compound & case & functional & remark & free enthalpy of reaction Δ_rG at 100 °C and 1 bar [kJ mol⁻¹] & free enthalpy of reaction Δ_rG at 200 °C and 1 bar [kJ mol⁻¹] & free enthalpy of reaction Δ_rG at 300 °C and 1 bar [kJ mol⁻¹] & free enthalpy of reaction Δ_rG at 400 °C and 1 bar [kJ mol⁻¹] \\
\hline
the gas-phase reaction WCl5 + SiF(OSiH3)3 → WCl4F + SiCl(OSiH3)3 & second reactant: a molecular model of a fluoride; surface modeled: silica & ωB97M-V//ωB97X-D3(BJ) & not checked against measurements; strong spin-orbit coupling is left out & 20.1 & 18.6 & 17.2 & 15.7 \\
reaction BBr₃(g) + Si₂H₆(g) → BBr₂SiH₃(g) + SiH₃Br(g) & - & ωB97M-V//ωB97X-D3(BJ) & not checked against measurements & -17.5 & -18.8 & -20.0 & -21.1 \\